Task: estimate the GGA-PBEsol result for the band of the O-H stretch of OH bonded to Si (one mode per cell) at the reacting site before the step Si-O-H* + HfCl4 → Si-O-HfCl3* + HCl (earlier: SiCl4 binds at O-H and loses Cl as HCl, then H2O replaces the grafted group's Cl with OH, releasing HCl (three times)) on α-cristobalite SiO2(101) with 4.9 single silanols per nm² (1.6 nm² cell) (remark: not checked against measurements).
Answer: out-of-plane IR intensity per cell 81 km/mol